Simulation summary

WC predicts that orthorhombic Si2GeN4 in Imma (remark: doubtful: it includes the strain energy of another functional's geometry) has an energy of mixing from Ge3N4 and Si3N4 in the Fd-3m structure of 62.97 meV/atom.
MACE-MPA-0 (machine-learned potential) predicts that rhombohedral Si5GeN8 in R-3m has an energy of mixing from Ge3N4 and Si3N4 in the Fd-3m structure of 26.04 meV/atom.
PBEsol+D3 gives rhombohedral Si3Ge3N8 in R-3m (remark: doubtful: it includes the strain energy of another functional's geometry) an energy of mixing from Ge3N4 and Si3N4 in the Fd-3m structure of 90.55 meV/atom.
PBE+D3 gives cubic spinel SiGe2N4 (remark: doubtful: it includes the strain energy of another functional's geometry) an energy of mixing from Ge3N4 and Si3N4 in the Fd-3m structure of 91.10 meV/atom.